Calculations on Al3CuPd4 [P4/mmm] with HSE06 (remark: doubtful: it includes the strain energy of another functional's geometry) yield an E_f of -0.90 eV per atom.
Calculations on Sc4GaC2Sb [P-6m2] with HSE06 (remark: doubtful: it includes the strain energy of another functional's geometry) yield an E_f of -0.79 eV per atom.
With PBEsol, we obtain for CoSiN2 [P63/mmc] an E_f of 0.07 eV per atom.
Calculations on Cd2BeSe3 [P3m1] with PET-OMat-S (machine-learned potential) yield an E_f of -0.57 eV per atom.
With PBEsol, we obtain for VNi2Al3 [P4/mmm] an E_f of -0.51 eV per atom.
Calculations on Nb5W [C2/m] with HSE06 yield an E_f of -0.01 eV per atom.
With r²SCAN+D3(BJ)-ATM+SOC, we obtain for AlInSrTeSe3 [Aem2] (remark: doubtful: it includes the strain energy of another functional's geometry) an E_f of -1.23 eV per atom.
Calculations on MnVCo6In4 [C2/m] with PBEsol yield an E_f of 0.06 eV per atom.
Calculations on Sn3Mo2Sb [Fmm2] with PET-OMat-S (machine-learned potential) yield an E_f of 0.02 eV per atom.
Calculations on BiLa6AsO12 [R-3] with vdW-DF-cx (remark: doubtful: it includes the strain energy of another functional's geometry) yield an E_f of -2.98 eV per atom.
Calculations on Ni3ZnSr2Si4N2 [C222] with r2SCAN yield an E_f of -0.73 eV per atom.
Calculations on InNbHf2 [P4/mmm] with WC (remark: doubtful: it includes the strain energy of another functional's geometry) yield an E_f of -0.15 eV per atom.